{"compound": "Mg-Pd-Cu compound Mg4Pd3Cu", "space_group": "Pmmm, #47", "method": "DFT-HSE06", "calculated bandgap energy [eV]": 0.00}
{"compound": "Cs2Pb2STe2", "space_group": "C2/m, #12", "method": "DFT-r2SCAN", "calculated bandgap energy [eV]": 1.13}
{"compound": "RuCu3Al8", "space_group": "C222", "system": "+3.6% biaxial strain in the (010) plane", "method": "DFT-r2SCAN", "calculated bandgap energy [eV]": 0.00}
{"compound": "ruthenium palladium platinum silicide (RuPd3Pt2Si3)", "space_group": "Amm2, #38", "method": "WC", "calculated bandgap energy [eV]": 0.00}
{"compound": "Cs2NaSbO4", "space_group": "I-4, #82", "system": "under 2 GPa pressure", "method": "LAK", "calculated bandgap energy [eV]": 3.66}
{"compound": "strontium copper nickel phosphide (SrCuNiP2)", "space_group": "C2, #5", "method": "optB88-vdW", "calculated bandgap energy [eV]": 0.00}
{"compound": "Ta-Nb-W compound TaNb2W5", "space_group": "Amm2, #38", "method": "WC", "calculated bandgap energy [eV]": 0.00}
{"compound": "MgCdSSe", "space_group": "R3m", "method": "vdW-DF-cx", "calculated bandgap energy [eV]": 1.19}